First-principles data

delafossite LuAgO2 in R-3m was studied in a fit to the RPA's screening (on r2SCAN's bands), where its inverse range of the screening equals 1.38 Å⁻¹.
rhombohedral Sn2P2Se6 in R-3 was studied in a fit to the RPA's screening (on r2SCAN's bands), where its inverse range of the screening equals 1.17 Å⁻¹.
triclinic LiAs3O4Cl2 in P1 was studied in a fit to the RPA's screening (on r2SCAN's bands), where its inverse range of the screening equals 1.29 Å⁻¹.
Within a fit to the RPA's screening (on r2SCAN's bands), rhombohedral CsF3 in R-3m is found to have an inverse range of the screening of 1.29 Å⁻¹.
Within a fit to the RPA's screening (on r2SCAN's bands), trigonal Mg2CdAs2 in P3m1 is found to have an inverse range of the screening of 1.19 Å⁻¹.
Within a fit to the RPA's screening (on r2SCAN's bands), PbGe2S3 in P21/c is found to have an inverse range of the screening of 1.23 Å⁻¹.
orthorhombic Sr2SnSeS3 in Ama2 was studied in a fit to the RPA's screening (on r2SCAN's bands), where its inverse range of the screening equals 1.22 Å⁻¹.
tetragonal LiCu3S2 in P-4m2 was studied in a fit to the RPA's screening (on r2SCAN's bands), where its inverse range of the screening equals 1.33 Å⁻¹.